LDA run on Ti₂Zr₃S₁₀ (C2/m, no. 12), 2D slab, 1 layer finished: IP = 6.37 eV
PBEsol run on SnGe4SSe4 (R3m), (11-20) surface, 3.9 Å film finished: IP = 4.94 eV